{"formula": "BaCaF6Sr", "sg": "Imm2", "xc": "r²SCAN50", "remark": "doubtful: it includes the strain energy of another functional's geometry", "energy relative to the composition-weighted average of Ba2CaF6 and Sr2CaF6 in their Immm forms [meV per atom]": 10.50}